Compound & Symmetry & Case & Theory & Remark & E − E(P-3m1 ordering) [meV atom⁻¹] \\
\hline
trigonal NbTiAlC & P3m1 & - & LAK & doubtful: it includes the strain energy of another functional's geometry & -11.10 \\
hexagonal WMo3N4 & P-6m2 & - & DFT (PBE) & doubtful: it includes the strain energy of another functional's geometry & -0.146 \\
trigonal ScCu2GaO4 & P-31m & - & PBE+U & doubtful: it includes the strain energy of another functional's geometry & 10.83 \\
WMoTe4 & P-6m2 & - & DFT-LDA & doubtful: it includes the strain energy of another functional's geometry & -0.124 \\
TiWAlC & P-6m2 & P-6m2 order with 33% unlike pairs & PET-MAD-S 1.6 (machine-learned potential) & - & -91.37 \\
hexagonal HfMo2N3 & P6_3/mmc & - & DFT-LDA & doubtful: it includes the strain energy of another functional's geometry & -4.281 \\
Sc2Ge2Te5 & P3m1 & P3m1 order with 29% unlike pairs & DFT-LDA & doubtful: it includes the strain energy of another functional's geometry & 22.17 \\
MgZnO2 & P3m1 & - & DFT-LDA & doubtful: it includes the strain energy of another functional's geometry & -6.728 \\
rhombohedral ScGaN2 & R-3m & - & DFT (PBEsol) & - & 10.36 \\
ZrTaC2 & P3m1 & - & PET-OMat-S (machine-learned potential) & - & -25.94 \\
trigonal YInN2 & P3m1 & - & DFT (r2SCAN) & - & -8.591 \\
hexagonal HfNbAlC & P6_3mc & - & DFT (r2SCAN) & doubtful & -21.41 \\
hexagonal ZrMo3N4 & P-6m2 & P3m1 ordered phase, 6% dissimilar pairs & AM05 & doubtful: it includes the strain energy of another functional's geometry & 23.22 \\
hexagonal ZrTaAlC & P6_3mc & - & DFT (PBE) & doubtful & -38.35 \\
monoclinic CaMgCl4 & P2/m & - & PBE+D3(BJ) & - & -14.11 \\
hexagonal LiCu3In2 & P-6m2 & - & PW91 & doubtful: it includes the strain energy of another functional's geometry & -9.161 \\